## AuCdAgGeTe4(1 1 6) (I-4, #82)
r²SCAN results
surface energy per unit area: 0.32 J m⁻²

## GaCaN (P4/nmm, #129)
r²SCAN results
net magnetic moment μ: 0.00 μ_B/atom

## WMgHoLiN4 (Pc, #7)
HSE results
remark: 4f levels left out
computed smallest direct band-gap energy E_g,dir: 4.26 eV
bandgap calculated with spin–orbit coupling (SOC): 3.75 eV

## ordered Mg0.25Cd0.75Sb2 (C222, #21)
HSE results
computed energy band gap: 0.71 eV

## TlKSe (R3m, #160)
r2SCAN+rVV10 results
volume per atom: 33.8 A^3/atom

## Ta6Mg3O11 (P-3m1, #164)
r2SCAN, quasi-harmonic to first order results
mean linear thermal expansion coefficient at 300 K from r2SCAN: 5.3 ×10⁻⁶ K⁻¹
mean α_L (r²SCAN, 300–1000 K): 6.6 ×10⁻⁶ K⁻¹
Grüneisen γ (300 K, r²SCAN): 1.17
isochoric temperature derivative of pressure at 300 K from r2SCAN: 3.15 MPa/K

## Se16S2 (P-1, #2)
Boltzmann equation in r2SCAN+rVV10 results
remark: relaxed again to a c axis 7% shorter than its try's
wave-like tunneling fraction of the lattice thermal conductivity at 300 K from the Boltzmann transport equation with r2SCAN: 15.20 %
ratio of largest to smallest principal lattice thermal conductivity at 300 K from the phonon Boltzmann equation at the r²SCAN level: 2.55
κ_lat along the lowest-conductivity axis (T = 300 K, BTE, r²SCAN): 0.41 W m⁻¹ K⁻¹
mean relative phonon linewidth at 300 K (BTE, r2SCAN): 2.51 %
average κ_L at 300 K (BTE, r2SCAN): 0.82 W m⁻¹ K⁻¹

## ZrGeO4 (I41/amd)
HSE results
computed energy band gap: 6.31 eV

## Sn2SbSe (P4/mmm)
r²SCAN results
theoretical density: 6.50 g/cc
cohesive energy: 3.07 eV/atom
electronic density of states at the Fermi level N(E_F): 0.384 per eV per atom

## Sc2Zn2O5 (R3m, #160)
r²SCAN results
a-axis lattice thermal conductivity at 300 K (r2SCAN, phonon BTE): 11.79 W m⁻¹ K⁻¹
b-axis lattice thermal conductivity at 300 K from the Boltzmann transport equation with r2SCAN: 11.79 W m⁻¹ K⁻¹
κ_ph ∥ c (300 K, BTE, r2SCAN): 8.13 W m⁻¹ K⁻¹
cutoff MFP giving half of the total lattice thermal conductivity at 300 K by the BTE with the r2SCAN meta-GGA: 32.6 nm
κ_L (avg., isotopically pure, 300 K, r2SCAN-BTE): 10.75 W m⁻¹ K⁻¹
four-phonon contribution to the total scattering rate of heat-carrying phonons at 300 K (BTE, r2SCAN): 9.0 %

## Zn2Pt4Ca2Sr3P6 (P-3m1, #164)
r²SCAN results
theoretical density: 6.77 g/cc
energy relative to competing phases: 19 meV atom⁻¹
electronic density of states at the Fermi level N(E_F): 0.28 per eV per atom

## ternary skutterudite Ge3Ir2Se3
DD-RSH-CAM with spin-orbit coupling results
computed energy band gap: 1.29 eV

## Pt2PmB2C (I4/mmm, #139)
isotropic Eliashberg theory in r2SCAN results
superconducting T_c within the isotropic approximation to Eliashberg theory: 14.4 K

## Hf4CN3 (Pm-3m, #221)
r²SCAN results
spin polarization of the current (negative for minority spin): 0.00 %
ω_p,min over all directions: 7.53 eV
largest plasma energy ħω_p along any direction: 7.53 eV
ρλ: 8.8 10⁻¹⁶ Ω m²
resistivity–mean free path product along the most favorable axis: 8.8 10⁻¹⁶ Ω m²
resistivity times electron mean free path along the axis where the product is largest: 8.8 10⁻¹⁶ Ω m²

## NaK2PO4 (Pnma, #62)
a symmetry test for piezoelectricity results
largest ratio of the squared effective piezoelectric coefficient e31,f to the absolute permittivity: 0.0 GPa
hydrostatic charge constant (d_h): 0.0 pC/N
largest shear component of the piezoelectric tensor d_ij: 0.0 pC/N
maximum thickness-shear electromechanical coupling coefficient k²: 0.0 %

## Ir3InS6 (Pc, #7), non-spin-polarized
r2SCAN+rVV10 results
volume per atom: 16.9 A^3/atom

## Zr2YN3(01-12) (P-3m1, #164)
r²SCAN results
work function φ: 1.81 eV

## B2 MoTa, wavelength: 633, thickness: 10
r²SCAN results
smallest eigenvalue of the plasma frequency tensor: 8.05 eV
median-to-maximum ratio of the plasma frequencies along the three principal axes: 1
reflectance R at λ = 633 nm: 54 %
Q_LSP (−ε′/ε″) at 633 nm: 0.17
lightness index L*: 76
CIELAB a*: 3

## TiSc2N3 (C2/m, #12)
r²SCAN results
formation enthalpy: -2.08 eV/atom

## SnTiO3(10-11) (R3m, #160)
r²SCAN results
remark: may be polar
surface energy per unit area: 0.60 J m⁻²

## SnMnGeO6 (P42nm, #102)
Boltzmann equation in r2SCAN+U results
remark: without scattering by spins
r2SCAN+U Boltzmann-transport phonon thermal conductivity anisotropy factor (highest/lowest direction) at T = 300 K: 1.25
κ_lat along the lowest-conductivity axis (T = 300 K, BTE, r²SCAN+U): 21.20 W m⁻¹ K⁻¹
mean phonon thermal conductivity κ_ph at 300 K calculated using r2SCAN with a Hubbard U correction: 23.0 W m⁻¹ K⁻¹

## Ba2ZnF6 (I4/mmm)
r²SCAN results
volume per atom: 15.1 A^3/atom

## Cd2PI (P212121)
r²SCAN results
G-modulus: 8 GPa
E: 21 GPa

## Mg2TiO3 (P-3m1)
r2SCAN+U results
compression modulus: 164 GPa

## Nd3S4 (I-43d)
r2SCAN+rVV10 results
formation enthalpy: -2.38 eV/atom
experiment: formation enthalpy -388 kcal/mol (298 K)

## GaAl7N8 (Cm)
HSE results
bandgap calculated with spin–orbit coupling (SOC): 5.24 eV
theoretical density: 3.66 g/cc
energy relative to competing phases: 3 meV atom⁻¹

## Fe2Co7Al2B8 (Imm2)
r²SCAN results
formation enthalpy: -0.29 eV/atom

## Pt2Re(0001) (P-3m1, #164)
r2SCAN+rVV10 results
surface energy per unit area: 2.06 J m⁻²

## InBaP2N5 (P212121, #19)
r2SCAN+rVV10 results
net magnetic moment μ: 0.00 μ_B/atom

## LaAsS3 (Pna21, #33)
r2SCANh results
formation enthalpy: -1.36 eV/atom

## V3Hg2Ba2TlO12 (I41/acd, #142)
HSE results
computed energy band gap: 3.23 eV

## Ni2PdSn4 (C2/m), spin-orbit: if heavy
the Boltzmann equation for a metal (on r2SCAN's electron-phonon coupling, with PBEsol's spin-orbit correction) results
phonon-limited electrical resistivity at 300 K (r2SCAN, including any spin-orbit correction): 15.12 micro-ohm cm
lowest principal resistivity ρ_min at 300 K (phonon scattering only): 10.60 micro-ohm cm
ρ_max/ρ_min over crystal directions: 2.50
electron MFP at 300 K (r²SCAN, incl. SOC correction if any): 11.1 nm
electron Drude lifetime τ_D at T = 300 K from r2SCAN, with spin–orbit correction if any: 15.1 fs
r2SCAN resistivity of a square wire of width 8 nm at 300 K, including any spin-orbit correction: 22.6 micro-ohm cm